DFT (PBEsol) gives Ga2Cd3 in P-3m1 a lowest q = 0 optical phonon frequency ν_opt (minus sign if imaginary) of 58.18 cm^-1.
HSE06 hybrid DFT gives Li2PdBa in R-3m a cell volume per atom of 25.9 Å³/atom.
DFT (PBEsol) gives MgHg2ZnS4 in I-42m a lowest q = 0 optical phonon frequency ν_opt (minus sign if imaginary) of 34.75 cm^-1.
rev-vdW-DF2 predicts that TaO in R-3m (lattice fixed to that of VO) (remark: without LO-TO splitting) has a maximum zone-center phonon frequency (no LO-TO splitting) of 680 cm^-1.
HISS gives ordered Al0.5Ga0.5Te in P4/mmm a cell volume per atom of 24.6 Å³/atom.
WC gives WC-type MoP a DOS within ~0.2 eV of E_F of 0.392 states/eV per atom and a mean Fermi velocity ⟨v_F⟩ of 6.189 10⁵ m/s.
r²SCAN+SOC predicts that ZnAuZrMg in F-43m has a cell volume per atom of 18.0 Å³/atom.
r2SCAN meta-GGA gives La3YTe4F4 in P2/m an E_f of -2.87 eV atom⁻¹.
HSE06+D3(BJ) predicts that Zr2SSeTe2 in P3m1 has a DOS within ~0.2 eV of E_F of 0.179 states/eV per atom.
r2SCAN meta-GGA gives AlCd2KSe4 in I-4 (pressurized to 2 GPa) (remark: without LO-TO splitting) a maximum zone-center phonon frequency (no LO-TO splitting) of 351 cm^-1.
TASK predicts that BiZn4CsAs2 in P4/mmm (uniaxial strain ε = -2% along [001]) has a theoretical electronic band gap of 0.28 eV.
r2SCAN meta-GGA gives SnAu3 in Pmmn a DOS within ~0.2 eV of E_F of 0.234 states/eV per atom.